Calculated properties

HSE06@PBE run on monoclinic HfSSe in P2₁/m, no. 11 finished: theoretical smallest direct gap = 1.716 eV
HSE03 run on Y2PF3 in Cmmm finished: theoretical widest gap near the Fermi level = 1.508 eV, theoretical gap between filled and empty levels = 1.508 eV
MACE-MPA-0 (machine-learned potential) run on trigonal Ti₃Co₃Ge₂Si in P3, no. 143, Cᵢ⁰, vs. pure elements, 27 atoms/cell finished: formation energy = 0.80 eV
DFT-PBEsol run on monoclinic In₂SbBi in P2₁/m, no. 11, (010) face, 9.7 Å thick layer finished: mean distance to the nearest neighbour = 3.022 Å, distance between the film's outermost nuclei = 7.190 Å, shortest distance between two atoms = 2.971 Å